Calculated properties

interstitial copper near the interface between amorphous HfO2 and the underlying amorphous In3GaZn2O8, 0.5 Å into the amorphous In3GaZn2O8 from interface 2, bonded to 4 O + 1 Zn at charge +3, bonded to 2 O + 1 Zn at charge +1 | HISS (remark: one site in one model; shallow levels aren't counted; includes a wider rearrangement of the stack) | stable charge state at the VBM of amorphous In3GaZn2O8 3 e | stable charge state at the CBM of amorphous In3GaZn2O8 1 e